{"compound": "Sc in bcc Mo (at the Σ13 (510)[001] STGB)", "system": "1.32 solute atoms per nm²", "method": "GGA-PBEsol", "remark": "the same calculation in r2SCAN missed its lab check", "segregation energy at the most stable site, relative to the most stable site in bulk Mo (negative = bound) [eV]": -0.97}